Computed values

Mn2NiZn3 in P4/mmm
functional: MACE-MPA-0 (machine-learned potential)
formation energy per atom: -0.06 eV per atom

Nb4Mn in I4/m
functional: PBEsol
C33: 317.8 GPa
C44: 37.24 GPa
isotropic Poisson ratio (VRH): 0.392
isotropic aggregate V_P: 5.451 km s⁻¹
isotropic aggregate V_S: 2.300 km s⁻¹
Debye temperature from elastic constants: 306.7 K

CsCl-type cobalt monosilicide, -1.6% axial strain in the [001] direction
functional: PBEsol
magnetization M: 0.23 μB/atom

TaWIrNi5 in Amm2
functional: MACE-MPA-0 (machine-learned potential)
formation energy per atom: -0.27 eV per atom

LaY2ScP4 in Imma, biaxially strained by -2.25% in the (001) plane, cell otherwise fixed
functional: HSE06
calculated bandgap: 0.00 eV

Si3Ge4 in C2/m, external pressure of 4 GPa
functional: SCAN+rVV10
calculated bandgap: 0.70 eV

Mg4CdHgS6 in P1, lattice fixed to that of Mg4CdHgSe6
functional: HSE06
remark: doubtful
hole effective mass (harmonic mean over directions): 0.617 m0

Nb2CoCu in I4/mmm, +1.5% axial strain in the [110] direction
functional: r2SCAN
average DOS within approximately ±0.2 eV of the Fermi level: 0.885 states/eV per atom
ΔE vs. the undeformed cell: 2.529 meV/atom
stress along the uniaxial loading direction (positive for tension): 3.549 GPa

Pu2Pd2In in P4/mbm
functional: PBEsol
remark: not the ground state
isotropic aggregate V_S: 1.567 km s⁻¹
Debye temperature from elastic constants: 188.5 K

RbCrSe2 in R-3m, spins up-up-down-down
functional: LDA
calculated bandgap: 0.88 eV

Hf2MnPt9 in I4/mmm
functional: PBEsol
remark: not the ground state
magnetization M: 0.39 μB/atom

ZrHf4Co in P4/mmm
functional: HSE06
formation energy per atom: 0.04 eV per atom

MgBe3SeTe3 in Amm2
functional: MACE-MPA-0 (machine-learned potential)
Hill shear modulus: 26.31 GPa
E_Hill: 68.26 GPa
isotropic Poisson ratio (VRH): 0.297
isotropic aggregate V_P: 4.569 km s⁻¹
isotropic aggregate V_S: 2.454 km s⁻¹
Debye temperature from elastic constants: 281.4 K

cinnabar (HgS) in P3221, +1.5% biaxial strain in the (11-20) plane
functional: LDA (VWN)
calculated bandgap: 1.54 eV
expt.: unstrained HgS (P3121): band gap = 2.0 eV (red form)

CsAgC2 in P42/mmc
functional: PBEsol
Hill shear modulus: 11.03 GPa
E_Hill: 28.76 GPa
C11: 140.8 GPa
C12: 4.32 GPa
C13: 6.54 GPa

SbScO3 in R3m
functional: OFR2
remark: doubtful
m_e*: 0.60 m0